Calculated properties

Within HISS, orthorhombic tritungsten carbide (space group Pnma, No. 62) is found to have a DOS within ~0.4 eV of E$_F$ of 0.253 states/eV per atom.